Calculated properties

Ba2CaCdTi2Se8 (space group Pm, No. 6) by PBEsol (remark: doubtful: the cell and its end members may not have kept one structure) => energy relative to the composition-weighted average of BaCdTiSe4 and BaCaTiSe4 in their P21/m forms 19.48 meV per atom